Q: What does HSE06 give for C17H11BrN2 in No. 2?
A: The calculated E_gap is 2.35 eV.

Q: What does r2SCAN give for LaAuGa in No. 44?
A: The minimum gold–gallium bond distance d_min is 2.69 angstrom and the minimum lanthanum–gallium bond distance d_min is 3.15 angstrom.

Task: estimate the r2SCAN result for LiBaB3S6 in No. 9.
Answer: size of the Ba NMR quadrupolar coupling CQ 23.8 MHz and highest NQR transition frequency for Ba 13.2 MHz

Task: estimate the r2SCAN result for Cu2In2Sn in C2/c.
Answer: size of the In NMR quadrupolar coupling CQ 324 MHz, highest NQR transition frequency for In 51.4 MHz, EFG Vzz (Sn) 12.6 ×10²¹ V/m² and EFG asymmetry parameter η at the Sn site 0.11

Q: What does r2SCAN+rVV10 give for CaAg8Te6 in No. 148?
A: The calculated E_gap is 0.00 eV.

Task: estimate the r2SCAN result for Ag4AuF in No. 123.
Answer: V/N 15.9 Å³ per atom

Q: What does r2SCAN+rVV10 give for ordered Ba0.25Sr0.25Ca0.5Te in No. 10?
A: The V/N is 35.9 Å³ per atom.

Q: What does r2SCAN give for WIrZn in No. 129?
A: The resistivity–mean free path product along the worst axis is 27.3 ×10⁻¹⁶ Ω m².

Q: What does HSE06 give for CaIr(BO3)2 in No. 148?
A: The calculated minimum direct energy gap is 1.93 eV.

Task: estimate the HSE06 result for CuHg2BSe4 in No. 82.
Answer: calculated minimum direct energy gap 0.71 eV, calculated energy gap including spin-orbit interaction 0.62 eV and calculated smallest same-k valence-to-conduction gap with SOC 0.62 eV

Q: What does r2SCAN+U give for CaMn6SiO12 in No. 142?
A: The 3d orbital population per Mn atom (occupied states) is 4.9, the occupied Mn 3d band center relative to the valence band maximum is -3.97 eV, the 3p orbital population per Si atom (occupied states) is 0.9, the occupied Si 3p band center relative to the valence band maximum is -5.78 eV, the 2p orbital population per O atom (occupied states) is 5.1 and the occupied O 2p band center relative to the valence band maximum is -3.82 eV.

Q: What does r2SCAN give for LiVPt6 in No. 123?
A: The mean Bader basin volume V_Bader of Li is 3.0 Å^3, the mean Bader basin volume V_Bader of V is 8.8 Å^3 and the mean Bader basin volume V_Bader of Pt is 17.3 Å^3.

Task: estimate the r2SCAN+rVV10 result for CaAgBr4 in No. 14.
Answer: V/N 29.7 Å³ per atom

Task: estimate the r2SCAN result for Hf2Mn in No. 12.
Answer: EFG Vzz (Mn) 5.44 ×10²¹ V/m², EFG asymmetry parameter η at the Mn site 0.81, size of the Mn NMR quadrupolar coupling CQ 43.4 MHz and highest NQR transition frequency for Mn 11.8 MHz

Task: estimate the r2SCAN with spin–orbit coupling result for Cs2NaCo(CN)6 in No. 14.
Answer: VB spin splitting 0.00 meV, VB spin-splitting coefficient α 0.00 eV Å, spin-splitting energy ΔE (CB) 0.00 meV and spin-splitting coefficient αCB 0.00 eV Å

Task: estimate the r2SCAN result for La2Pd3GaSi4 in No. 115.
Answer: modulus of elasticity in shear 49.5 GPa, modulus of elasticity in tension 130 GPa, transverse contraction ratio 0.32, calculated density 7.01 g/cc, bulk modulus 120 GPa and universal anisotropy index A^U 0.21